monoclinic zirconia, Te$_{\mathrm{O}}$, oxygen site having 3 zirconium neighbours, mean distance 2.09 Å, excess of spin-up over spin-down worth 1 μB at charge +3 and 0 μB at charge +2, charge +3 relaxed to a metastable form
functional: r2SCAN
remark: it has rearranged away from the named sites; one charge is never the lowest (negative U); the host also self-traps holes; such energies were too low in their lab check
vertical transition energy for radiative hole capture, initial charge state +2: 0.49 eV
vertical hole photoionization energy of the defect in charge state +3: 2.16 eV

polar orthorhombic hafnium oxide [Pca2$_1$, orthorhombic], C$_{\mathrm{O}}$-Ta$_{\mathrm{Hf}}$ complex, q = -1, 4-coordinate O site, point group C1
functional: PBEsol at r²SCAN's lattice
carbon–tantalum bond distance in the defect center: 1.943 Å

OH-terminated amorphous TiO$_2$ (4.1 OH nm⁻²), reaction O-H* + MoCp2H2 → O-MoH(C5H5)2* + H2 (MoCp2H2 = bis(cyclopentadienyl)dihydridomolybdenum), 1.46 nm² periodic slab model
functional: r²SCAN+rVV10
remark: this method missed its lab check on barriers; one patch of a glass that a learned potential made
reaction barrier from the adsorbed state: 1.43 eV
apparent activation energy relative to the separated reactants: 0.10 eV

S segregant at the Ta-terminated Rh(111)/WC-type TaN(0001) coincidence interface, solute coverage 1 atom per 1.00 nm², 16:13 coincidence cell, 13.9° rotation, TaN strained 1.5% and 1.5%
functional: r2SCAN
remark: this method missed its lab check; an idealized interface, with no sites tried inside the TaN; the host has moments that may be an artifact; the conductor would break within itself first
change in Griffith work of interfacial separation per solute atom (Rice-Wang, negative if embrittling), solute on the rhodium fracture surface: -2.84 eV
ΔW$_{sep}$ (solute on the Rh fracture surface): -0.45 J/m^2

Ru(CH$_3$C(CH)C(CH$_2$)CH$_3$)/Ru(10-15)
functional: rev-vdW-DF2
adsorbate net charge from Bader charge analysis: -0.33 e
adsorption-induced work function change at a coverage of one adsorbate per 1.35 nm²: -0.51 eV
wavenumber of the stiffest harmonic adsorbate mode: 3037 cm-1

gaseous RhH, name: rhodium monohydride
functional: ωB97M-V//ωB97X-D3(BJ)
Rh 5s contribution to the orbital occupied by the extra electron at the optimized anion geometry: 67 %
Rh 4d contribution to the orbital occupied by the extra electron at the optimized anion geometry: 31 %
r.m.s. radius of the attached electron's orbital in the geometry-optimised anion: 2.2 Å

reaction Ti(N(CH3)2)(Cp)* → Ti(Cp)* + N(CH3)2* on Si-terminated C54-TiSi2(111)
functional: RPBE//rev-vdW-DF2
remark: this method puts whole depositions too far uphill
reaction energy E$_{rxn}$, non-interacting separate adsorbates: -0.63 eV

zinc-blende ZnTe, Co$_{\mathrm{i}}$
functional: HSE06
remark: a lower state may be missing; this method missed its lab check
most positive stable charge: 1 e

loss of one Br atom from adsorbed SiH$_2$Br to the Mo(110) surface, leaving SiH$_2$* and Br*
functional: r²SCAN+rVV10//rev-vdW-DF2
remark: not checked against measurements
reaction energy E$_{rxn}$, non-interacting separate adsorbates: -1.28 eV

Al adatom on a C15 Al$_2$Lu(111) slab terminated by Al atoms, ideal surface with the energetically preferred termination
functional: r2SCAN
remark: not checked against measurements; uses lower magnetic states in which it wasn't relaxed
effective energy of formation at 300 °C with respect to the bulk stoichiometric crystal: 1.00 eV

ZB gallium arsenide, N$_{\mathrm{As}}$, charge-neutral
functional: r2SCAN
isotropic on-site force constant of N: 11.0 eV/Å²

clean (110) facet of W, tetrakis(dimethylamido)hafnium adsorbed on a full inhibitor layer of trimethylamine (bound by NMe3 → C3H8N* + ½ H2; 3.4 per nm²), 10 Pa gas pressure, 1.48 nm² cell
functional: transition-state theory on r²SCAN+rVV10
remark: not checked against measurements; with estimated vibrations
log10(θ) at adsorption-desorption equilibrium for the intact molecule, 250 °C, reactions ignored: -8.8

InGaZnO$_4$:Sn (R3m) at a doping concentration of 4.9×10²⁰ cm⁻³ (4% of In replaced), Ga and Zn on separate crystal planes, periodically arranged neutral dopants, cell fixed to the undoped r2SCAN one, spin-orbit interaction omitted
functional: TASK on r²SCAN geometries
remark: not checked against measurements
free electrons per dopant: 1

amorphous SiO$_2$ with a surface OH density of 4.1 nm⁻², F atom (bonded to Ta; F-Ta 1.84 Å) of intact adsorbed TaF5, surface coverage 0.69 nm⁻²
functional: HSE06 ΔSCF on r²SCAN+rVV10 geometries
remark: not checked against measurements; one small patch, and a learned potential made the glass; the surface is metastable, as it has a lower form
ΔBE(F 1s) vs. F bonded to Ta at 1.84 Å in TaF$_5$(g): -1.39 eV

gas-phase dissociation In(dmp)⁺ → In⁺ + dmp, dmp: 3-dimethylaminopropyl
functional: ωB97M-V//ωB97X-D3(BJ)
remark: not checked against measurements
E$_{diss}$ at 0 K: 1.89 eV

reaction Mo(N(CH3)2)3(NH3)* → Mo(N(CH3)2)3* + NH3* on Mo/N-terminated β-Mo2N(001)
functional: harmonic transition-state theory on r²SCAN+rVV10//rev-vdW-DF2
remark: the same calculation in rev-vdW-DF2 missed its lab check on barriers
decadic logarithm of the forward rate coefficient in s⁻¹ at 200 °C: 4.8
decadic logarithm of the forward rate coefficient in s⁻¹ at 300 °C: 6.3
decadic logarithm of the forward rate coefficient in s⁻¹ at 400 °C: 7.3